SrMgZn2Ge2 (P-3m1); r²SCAN; formation energy: -0.4 eV/atom
La4Pt3Si (Pmm2); r²SCAN; bulk modulus: 82 GPa
C₂Nb₄SnZn (P6̄m2); r²SCAN; states at the Fermi level: 0.52 per eV per atom
H₁₈N₆S₇Sb₄Zn (P1̄); r²SCAN+SOC; valence spin splitting: 0.00 meV; valence spin splitting coefficient α: 0.00 eV Å; conduction spin splitting: 0.00 meV; conduction spin splitting coefficient α: 0.00 eV Å
GeNa₂O₆U (P4₂/m); r²SCAN; distance to the next valence band: 0.00 eV
SrTeO₄ (strontium tellurate) (P2/c); HSE; calculated least direct gap: 3.74 eV; calculated band gap with spin-orbit coupling: 3.74 eV; calculated least direct gap with spin-orbit coupling: 3.74 eV
NpF₅ (neptunium pentafluoride) (I4/m); r²SCAN+rVV10; formation energy: -3.6 eV/atom
As₂AuGe (I4̄2d); r²SCAN; unscreened plasma energy of free electrons: 3.65 eV; lowest plasmon: 15.31 eV; plasmonic quality −ε1/ε2 at 633 nm: 0.00; sunlight absorbed by an opaque piece: 53 %; daylight through a 10 nm film: 41 %; width of hyperbolic range: 0.00 eV